Calculated properties

1. orthorhombic MgNi₆In₅ (space group #71): DFT-r2SCAN unscreened Drude ħω_p 6.06 eV, minimum unscreened plasma energy over polarizations 5.72 eV, αs (opaque sample) 41 %, visible light transmittance of a 10 nm film 39 %, absorptive part ε2 of the interband dielectric function averaged from 800 to 2500 nm 7.6
2. monoclinic MnP₂O₈ (space group #15): r²SCAN+U Curie–Weiss temperature -15 K